HfSnS4 (110) in Imma, no. 74, 5.2 Å film; DFT-LDA (remark: doubtful: it includes the strain energy of another functional's geometry); E_surf: 0.59 J m⁻²
alpha-ZrSi (100) in Pnma, no. 62, 6.9 Å film; DFT (PBEsol); DOS near EF (about ±0.2 eV): 0.555 states/eV per atom